## amorphous InGaZnO4 (cooled at 3 K/ps), O atom (neighbours Ga at 1.87 Å (which has 4 O), Zn at 1.89 Å (4 O), Zn at 1.94 Å (4 O); 2.39 Å from the defect) at interstitial H (charge 0; as H on metal; nearest metals Zn at 1.8 Å, Ga at 2.2 Å, Zn at 2.4 Å, Zn at 2.6 Å and Ga at 2.7 Å)
LAK on r2SCAN geometries results
remark: a learned potential made the glass; this form is never the stable one in HSE06
isotropic ¹⁷O hyperfine coupling: -34.8 MHz
principal ¹⁷O hyperfine value (smallest in size): -10.9 MHz
principal ¹⁷O hyperfine value (middle in size): -11.4 MHz
principal ¹⁷O hyperfine value (largest in size): -82.2 MHz